Computed values

Formula & System & Method & Remark & O K-edge XANES peak height (absolute cross section, peak 1 of 5) [Mb] & O K-edge absorption cross section at the 2nd of 5 peaks [Mb] & O K-edge absorption cross section at the 3rd of 5 peaks [Mb] & O K-edge NEXAFS peak height (absolute cross section, 4th of 5 peaks) [Mb] & O K-edge NEXAFS peak height (absolute cross section, 5th of 5 peaks) [Mb] \\
\hline
amorphous InGaZnO4 of low density (4.75 g/cm³) & O atom (neighbours Zn at 1.95 Å (which has 4 O), Zn at 2.00 Å (4 O), Zn at 2.05 Å (4 O), In at 2.06 Å (6 O)), defect-free, quenched sample 3, 1 eV broadening, energy scale calibrated to ZnO's measured peak & LAK with a full core hole on r2SCAN geometries & not checked against measurements; a learned potential made the glass & 0.89 & 0.90 & 0.66 & 0.45 & 0.40 \\